When a sheet of ordered Zr0.5Ti0.5SeTe (+3% biaxial strain in its plane) is calculated with r²SCAN, the work function Φ is 5.04 eV. We ran LDA on a sheet of TiSSe (-1.2% biaxial strain in its plane) (remark: doubtful) and found that its work function Φ is 5.63 eV. When a sheet of NbTe2 (on the lattice of VTe2) is calculated with PBEsol, the work function Φ is 4.61 eV. We ran PBE on a sheet of MoReS2Se2 (remark: doubtful) and found that its work function Φ is 4.56 eV.